{"compound": "orthorhombic perovskite CoO3Y", "method": "r²SCAN+U", "average Bader volume per Y atom [Å^3]": 11.6, "average Bader volume per Co atom [Å^3]": 7.2, "average Bader volume per O atom [Å^3]": 10.8}
{"compound": "Au8Mg", "space_group": "#139", "method": "r²SCAN", "average Bader volume per Mg atom [Å^3]": 5.5, "average Bader volume per Au atom [Å^3]": 18.9}
{"compound": "Zr3Pd3Zn2", "space_group": "P63/mcm", "method": "r²SCAN", "average Bader volume per Zr atom [Å^3]": 16.1, "average Bader volume per Pd atom [Å^3]": 22.0, "average Bader volume per Zn atom [Å^3]": 13.7}
{"compound": "InS2Sc", "space_group": "#194", "method": "r²SCAN", "average Bader volume per Sc atom [Å^3]": 10.2, "average Bader volume per In atom [Å^3]": 25.7, "average Bader volume per S atom [Å^3]": 27.1}
{"compound": "Au6NiZn3", "space_group": "#11", "method": "r²SCAN", "average Bader volume per Ni atom [Å^3]": 11.3, "average Bader volume per Au atom [Å^3]": 18.6, "average Bader volume per Zn atom [Å^3]": 11.3}
{"compound": "Ba2Ge4La2O13", "space_group": "#15", "method": "r²SCAN", "average Bader volume per Ba atom [Å^3]": 24.4, "average Bader volume per La atom [Å^3]": 18.5, "average Bader volume per Ge atom [Å^3]": 8.1, "average Bader volume per O atom [Å^3]": 15.6}
{"compound": "Ac2K2S6U", "space_group": "#12", "method": "r²SCAN+rVV10", "average Bader volume per K atom [Å^3]": 22.4, "average Bader volume per Ac atom [Å^3]": 25.3, "average Bader volume per U atom [Å^3]": 20.0, "average Bader volume per S atom [Å^3]": 37.1}
{"compound": "Sr2Ni16Al", "space_group": "R3m", "method": "r²SCAN", "average Bader volume per Sr atom [Å^3]": 15.9, "average Bader volume per Ni atom [Å^3]": 13.0, "average Bader volume per Al atom [Å^3]": 6.0}
{"compound": "AgBa4Ga3", "space_group": "#25", "method": "r²SCAN", "average Bader volume per Ba atom [Å^3]": 34.1, "average Bader volume per Ag atom [Å^3]": 36.5, "average Bader volume per Ga atom [Å^3]": 36.2}
{"compound": "NbTa3", "space_group": "#225", "method": "r²SCAN", "average Bader volume per Ta atom [Å^3]": 18.5, "average Bader volume per Nb atom [Å^3]": 16.7}
{"compound": "BGd2Re2Si2", "space_group": "#12", "method": "r²SCAN", "average Bader volume per Gd atom [Å^3]": 17.0, "average Bader volume per Re atom [Å^3]": 20.3, "average Bader volume per Si atom [Å^3]": 18.4, "average Bader volume per B atom [Å^3]": 12.7}
{"compound": "C7H5Cl2O2Re", "space_group": "#11", "method": "r²SCAN+rVV10", "average Bader volume per Re atom [Å^3]": 13.5, "average Bader volume per H atom [Å^3]": 5.7, "average Bader volume per C atom [Å^3]": 10.0, "average Bader volume per O atom [Å^3]": 19.3, "average Bader volume per Cl atom [Å^3]": 30.2}
{"compound": "InIr2Sr6", "space_group": "#71", "method": "r²SCAN", "average Bader volume per Sr atom [Å^3]": 24.9, "average Bader volume per Ir atom [Å^3]": 40.3, "average Bader volume per In atom [Å^3]": 63.7}
{"compound": "CaCl6KLa", "space_group": "#163", "method": "r²SCAN+rVV10", "average Bader volume per K atom [Å^3]": 21.9, "average Bader volume per Ca atom [Å^3]": 13.1, "average Bader volume per La atom [Å^3]": 20.9, "average Bader volume per Cl atom [Å^3]": 37.3}
{"compound": "Al3Ca3O14SbSi2", "space_group": "#150", "method": "r²SCAN", "average Bader volume per Ca atom [Å^3]": 12.4, "average Bader volume per Al atom [Å^3]": 3.5, "average Bader volume per Sb atom [Å^3]": 8.6, "average Bader volume per Si atom [Å^3]": 2.8, "average Bader volume per O atom [Å^3]": 15.2}
{"compound": "RbRe2O4F7", "space_group": "P2/c", "method": "r²SCAN+rVV10", "average Bader volume per Rb atom [Å^3]": 23.8, "average Bader volume per Re atom [Å^3]": 8.9, "average Bader volume per O atom [Å^3]": 15.5, "average Bader volume per F atom [Å^3]": 13.8}
{"compound": "Ga4In3Sn", "space_group": "#59", "method": "r²SCAN", "average Bader volume per In atom [Å^3]": 25.2, "average Bader volume per Ga atom [Å^3]": 20.5, "average Bader volume per Sn atom [Å^3]": 26.1}
{"compound": "C20H16Cl2N4O8Pt", "space_group": "#2", "method": "r²SCAN+rVV10", "average Bader volume per N atom [Å^3]": 11.7, "average Bader volume per H atom [Å^3]": 5.4, "average Bader volume per Pt atom [Å^3]": 24.8, "average Bader volume per C atom [Å^3]": 10.1, "average Bader volume per O atom [Å^3]": 16.6, "average Bader volume per Cl atom [Å^3]": 5.4}
{"compound": "O4RhSb", "space_group": "#14", "method": "r²SCAN", "average Bader volume per Rh atom [Å^3]": 11.8, "average Bader volume per Sb atom [Å^3]": 9.1, "average Bader volume per O atom [Å^3]": 11.6}
{"compound": "BiLiNaRb", "space_group": "#160", "method": "r²SCAN+rVV10", "average Bader volume per Rb atom [Å^3]": 38.1, "average Bader volume per Na atom [Å^3]": 14.0, "average Bader volume per Li atom [Å^3]": 5.0, "average Bader volume per Bi atom [Å^3]": 88.2}
{"compound": "Cu13P2", "space_group": "P-1", "method": "r²SCAN", "average Bader volume per Cu atom [Å^3]": 11.5, "average Bader volume per P atom [Å^3]": 14.2}
{"compound": "InNb2Pd8", "space_group": "#12", "method": "r²SCAN", "average Bader volume per Nb atom [Å^3]": 12.9, "average Bader volume per Pd atom [Å^3]": 16.6, "average Bader volume per In atom [Å^3]": 15.4}
{"compound": "chalcopyrite AlAs2In", "method": "r²SCAN+rVV10", "average Bader volume per In atom [Å^3]": 22.7, "average Bader volume per Al atom [Å^3]": 7.4, "average Bader volume per As atom [Å^3]": 35.3}
{"compound": "Ca5InMg4", "space_group": "#123", "method": "r²SCAN", "average Bader volume per Ca atom [Å^3]": 17.7, "average Bader volume per Mg atom [Å^3]": 42.7, "average Bader volume per In atom [Å^3]": 46.4}
{"compound": "SrZrN2", "space_group": "R-3m", "method": "r²SCAN", "average Bader volume per Sr atom [Å^3]": 16.1, "average Bader volume per Zr atom [Å^3]": 11.3, "average Bader volume per N atom [Å^3]": 15.5}
{"compound": "Ga3Hf3IrRh2", "space_group": "#189", "method": "r²SCAN", "average Bader volume per Hf atom [Å^3]": 13.4, "average Bader volume per Rh atom [Å^3]": 21.2, "average Bader volume per Ir atom [Å^3]": 21.7, "average Bader volume per Ga atom [Å^3]": 14.9}
{"compound": "Cs2Cu2CrTe4", "space_group": "C2/m", "method": "r²SCAN+rVV10", "average Bader volume per Cs atom [Å^3]": 36.6, "average Bader volume per Cu atom [Å^3]": 15.0, "average Bader volume per Cr atom [Å^3]": 12.6, "average Bader volume per Te atom [Å^3]": 37.8}
{"compound": "Ag2Zr(PO4)2", "space_group": "P-3", "method": "r²SCAN", "average Bader volume per Ag atom [Å^3]": 21.4, "average Bader volume per Zr atom [Å^3]": 10.0, "average Bader volume per P atom [Å^3]": 2.7, "average Bader volume per O atom [Å^3]": 15.0}
{"compound": "Bi2NpMoO8", "space_group": "C2/m", "method": "r²SCAN+U", "average Bader volume per Bi atom [Å^3]": 17.5, "average Bader volume per Np atom [Å^3]": 14.9, "average Bader volume per Mo atom [Å^3]": 11.4, "average Bader volume per O atom [Å^3]": 14.7}
{"compound": "Co2PS3", "space_group": "#4", "method": "r²SCAN", "average Bader volume per Co atom [Å^3]": 9.7, "average Bader volume per P atom [Å^3]": 14.5, "average Bader volume per S atom [Å^3]": 15.9}
{"compound": "HfO4Sr2", "space_group": "#138", "method": "r²SCAN", "average Bader volume per Sr atom [Å^3]": 17.4, "average Bader volume per Hf atom [Å^3]": 9.7, "average Bader volume per O atom [Å^3]": 15.5}
{"compound": "C11H13Br2N3Ni", "space_group": "#2", "method": "r²SCAN+rVV10", "average Bader volume per N atom [Å^3]": 11.3, "average Bader volume per H atom [Å^3]": 6.3, "average Bader volume per Ni atom [Å^3]": 11.5, "average Bader volume per C atom [Å^3]": 10.0, "average Bader volume per Br atom [Å^3]": 36.3}